Simulation summary

the reactant complex of the gas-phase protolysis Ta(CH3O)2I3 + CH3OH → Ta(CH3O)3I2 + HI, singlet by ωB97X-D3(BJ) → Ta-I distance (bond that the reaction breaks) 2.76 Å, Ta-I Mayer bond order (bond that the reaction breaks) 0.90, H-O distance (bond that the reaction breaks) 0.97 Å, H-O Mayer bond order (bond that the reaction breaks) 0.90, Ta-O distance (bond that the reaction forms) 2.29 Å, Ta-O Mayer bond order (bond that the reaction forms) 0.36